* In2PSb, (110) film, about 9 Å thick: DFT-PBEsol electron affinity χ 3.91 eV
* TaW3Mo2N6 in Cm, neutral Ta-on-W antisite (site 3 of 3), 36-atom cell: DFT-PBEsol DOS within ~0.4 eV of EF 0.463 states/eV per atom